Simulation summary

reactant complex of the gas-phase ligand exchange WO2Cl2 + SiH3N(CH3)2 → WO2(N(CH3)2)Cl + SiH3Cl, multiplicity = 1
functional: r²SCAN-D4//ωB97X-D3(BJ)
remark: not checked against measurements
ΔH(298 K) relative to separated reactants: -67.3 kJ mol⁻¹

amorphous In-Ga-O with In:Ga = 1:5, Ga atom (neighbours O at 1.88, 1.90, 1.98, 1.98 and 2.01 Å; nearest metal Ga at 2.88 Å; 4.74 Å from the defect) at an O vacancy holding one H (charge 0; as H on metal; the missing O was bonded to 3 Ga; nearest metals Ga at 1.9 Å, Ga at 1.9 Å, Ga at 2.0 Å, Ga at 3.1 Å and Ga at 3.6 Å)
functional: r²SCAN
remark: not checked against measurements; a learned potential made the glass; this method's Ga and In couplings were 30 to 70% too small in two measured radicals; the isotropic part lacks core polarization; this form is never the stable one in HSE06
isotropic component of the ⁶⁹Ga hyperfine coupling tensor: 50.8 MHz
smallest-magnitude principal component of the ⁶⁹Ga HFC tensor: 49.7 MHz
intermediate-magnitude principal component of the gallium-69 hyperfine interaction: 49.8 MHz
⁶⁹Ga hyperfine principal value (largest in magnitude): 53.0 MHz

the gas-phase ion-pair formation e⁻ + Hdmpd → CH3CCHC(CH2)CH3⁺ (rearranged) + CH3⁻ + e⁻, parent molecule: 2,4-dimethyl-1,3-pentadiene
functional: CCSD(T)//ωB97X-D3(BJ)
remark: not checked against measurements
thermochemical reaction threshold ΔE(0 K): 10.05 eV

isolated neutral N–Cu diatomic system, ΔE = E_pair − ΣE_atom, lowest electronic state identified
functional: scalar-relativistic LDA
remark: not checked against measurements
pair potential V(r) at r = 0.4 Å: 810.4 eV
pair potential V(r) at r = 0.45 Å: 566.5 eV
pair potential V(r) at r = 0.5 Å: 398.6 eV
pair potential V(r) at r = 0.6 Å: 206.6 eV
pair potential V(r) at r = 0.7 Å: 114.0 eV
pair potential V(r) at r = 0.8 Å: 65.73 eV

zincblende GeSi [F-43m], Mg on the Ge site (Mg_{Ge}), ordered model, q = -2, n_def = 1×10²⁰ cm⁻³, without phonon-carrier scattering
functional: r²SCAN + T-matrix and Boltzmann transport
remark: this method missed its lab check on dopants that give free carriers; the change in the bonds probably reaches beyond the atoms calculated; the real, disordered material conducts heat much less well
average defect scattering rate of 0.5 THz phonons from mass contrast alone: 0.0042 ns⁻¹
average defect scattering rate of 1 THz phonons from mass contrast alone: 0.068 ns⁻¹
average defect scattering rate of 1.5 THz phonons from mass contrast alone: 0.35 ns⁻¹
average defect scattering rate of 2 THz phonons from mass contrast alone: 1.2 ns⁻¹
average defect scattering rate of 3 THz phonons from mass contrast alone: 11 ns⁻¹
average defect scattering rate of 4 THz phonons from mass contrast alone: 45 ns⁻¹

pristine Ru(0001), reaction HfCp(NMe2)3 → Hf(C5H5)(NMe2)2* + NMe2* (HfCp(NMe2)3 = (cyclopentadienyl)tris(dimethylamido)hafnium) at a full inhibitor layer of 1,2,4-triazole (bound by triazole → C2H3N3*; 3.8 per nm²), cell footprint 1.57 nm²
functional: r²SCAN+rVV10
remark: not checked against measurements; a structure isn't fully relaxed; from a constrained structure, not a true saddle; the inhibitors move aside, over an unknown barrier
apparent barrier (transition state vs. separated reactants): 1.80 eV
E_a from the adsorbed state: 2.78 eV
transition-state energy difference between the inhibited and uninhibited surfaces (inhibited − uninhibited, each at its best site): 4.29 eV

aqueous hydrolysis of the Si-N bond of Si(NH2)2F-NHSiH3 (Si3N4 cluster model) assisted by F⁻, 3 extra explicit H2O, [etchant] = 1 M, associative pathway
functional: r²SCAN-D4/SMD//B3LYP-D4
remark: this method missed its lab check; probably overstates the barrier, as another protonated group would leave first; ωB97M-V's Si-N barriers are far below those from measured etch rates
largest free energy barrier at 25 °C measured from the reactants or any preceding minimum: 58.9 kJ mol⁻¹
log10 k (Eyring, per bond, k in s⁻¹, 25 °C, 1 M etchant): 2.5

Si3Ge (P-4m2) at a substitutional Al doping level of 1.5×10²¹/cm³ (4.17% of Si positions), ordered alloy, periodic array of neutral dopants, site beside 2 Si and 2 Ge, at the undoped r2SCAN lattice, site symmetry mm2, no spin-orbit coupling
functional: LAK on r²SCAN geometries
remark: not checked against measurements; another form is close in energy, and other methods may prefer it
E_V − E_F: 0.379 eV
Fermi level position below the conduction band minimum: 1.208 eV

ring species CH(SiCl2)CHCHCHCH adsorbed on hexagonal-phase MoSi2(10-11) with Si as the outermost layer
functional: rev-vdW-DF2
remark: some starts fell apart, so it may be short-lived
d_min(Si–Mo), adsorbate Si to surface Mo: 2.57 Å
shortest Si(adsorbate)–Si(surface) bond length: 2.83 Å
d_min(C–Si), adsorbate C to surface Si: 1.92 Å
max. Cl-Si bond length (adsorbate): 2.17 Å
adsorbate Si–C bond length: 1.92 Å
longest C–C bond in the adsorbed species: 1.56 Å

gaseous HfCpMe3, name: (cyclopentadienyl)trimethylhafnium
functional: ωB97M-V without VV10//ωB97X-D3(BJ)
remark: not checked against measurements
mean static electronic polarisability: 19.6 Å3

silicon (Si), As–C defect pair (As_{Si}–C_{i}), charge -1, atom: As with 1 C at 1.88 Å and 3 Si at 2.33 to 2.74 Å, part of the defect
functional: r²SCAN ΔSCF
remark: such values missed their lab check; one k-point can split like atoms by about 0.3 eV
ΔE_B(As 3d) relative to As_Si (q = +1): -1.78 eV
initial-state As 3d binding-energy shift with respect to the As_Si defect with charge +1: -1.71 eV
final-state screening term in ΔE_B(As 3d) relative to As_Si(q = +1): -0.07 eV

amorphous HfO2 film on amorphous Al2O3, Al atom (bonded to 4 O at 1.73 to 1.85 Å; 2.0 Å from the defect's centre; 1.4 Å into the amorphous Al2O3 from the interface) at an O vacancy (charge +2; 0.5 Å into the amorphous Al2O3 from the interface) in a stack
functional: HSE06 ΔSCF
remark: atoms' shifts narrowly missed their lab check; one small model of the interface; includes a wider rearrangement of the stack; the frozen core made Al's shifts 12% off in test molecules
Al 2p core-electron binding energy shift (ΔCEBE), zeroed at the interior average of the amorphous Al2O3 film without the defect: 0.89 eV

orthorhombic nickel monosilicide (NiSi) [Pnma], H at an interstitial site (H_{i})
functional: RPBE + defect scattering theory
remark: not checked against measurements
orientationally averaged specific residual resistivity (dilute limit): 0.732 μΩ cm per at.%

rhombohedral alumina (Al2O3) [R-3c], α-Al2O3 structure type, uniaxial deformation normal to the (0001) plane, no Poisson relaxation
functional: r²SCAN
stored elastic energy at 1.2% elongation: 1.9 meV/atom
stored elastic energy at 3% elongation: 11.8 meV/atom
stored elastic energy at 6% elongation: 45.5 meV/atom
stored elastic energy at 9% elongation: 99.3 meV/atom
stored elastic energy at 12% elongation: 170.7 meV/atom

HfZrO4 [P-1], Cu on Zr's site, an ordered alloy
functional: r²SCAN
remark: the spin is unsure
number of unpaired electrons (q = +3): 0.0
number of unpaired electrons (q = +2): 1
number of unpaired electrons (q = +1): 0.0
number of unpaired electrons (q = -2): 1
number of unpaired electrons (q = -3): 0.0
μ_Cu in the PAW sphere at defect charge state q = +2: 0.03 μB

single Na atom on unsupported 1H-phase WSe2 monolayer with one substitutional O at an upper-face Se site, at the site where it settles coming from above
functional: r²SCAN+rVV10
remark: this method missed its lab check
h above the central plane of the sheet: 3.17 Å